scandium gallium arsenide (Sc10Ga3As3) (P-62m) was studied in PBEsol, where its bulk modulus B equals 88 GPa.

the Ta-Au-Ag compound TaAuAg (P4/nmm) was studied in PBEsol, where its bulk modulus B equals 167 GPa.

Within r2SCAN, Ca3Bi3As2PSeS2 (P1) is found to have a bulk modulus B of 53 GPa.

the Fe-Co-Ni compound FeCo3Ni12 (Amm2) was studied in EAM (force field), where its bulk modulus B equals 176 GPa.

Within r2SCAN, lanthanum indium selenide (LaInSe2) (R-3m) is found to have a bulk modulus B of 37 GPa.

hafnium niobium carbide (Hf2Nb2C3) (C2/m) was studied in PET-OMat-S (machine-learned potential), where its bulk modulus B equals 210 GPa.

the La-Rh-Pt-Sn compound La3Rh2PtSn3 (P-62m) was studied in PBEsol, where its bulk modulus B equals 107 GPa.

titanium nickel silicide (Ti3Ni2Si4) (C2/m) was studied in PBEsol, where its bulk modulus B equals 166 GPa.

Within PBEsol, CaZnPH (R-3m) is found to have a bulk modulus B of 66 GPa.

Cd2Ge2PSb3 (C2) was studied in PBEsol, where its bulk modulus B equals 52 GPa.

potassium lithium aluminum phosphide (K2LiAlP2) (Ibam) was studied in PBEsol, where its bulk modulus B equals 31 GPa.

Within MACE-MPA-0 (machine-learned potential), the Ta-Ni compound Ta5Ni8 (R-3m) is found to have a bulk modulus B of 194 GPa.